DFT results

| Compound | Symmetry | Case | Theory | Remark | Result |
|---|---|---|---|---|---|
| Ba4HfZrSi4O16 | P4, No. 75 | - | SevenNet-0 (machine-learned potential) | - | cell volume per atom 16 Å³ per atom |
| Li3Ag2 | P4/mmm, No. 123 | (110) surface plane, 8.9 Å film | GGA-PBEsol | doubtful | electronic DOS in a window of about ±0.2 eV centered on the Fermi energy 0.330 states/eV per atom |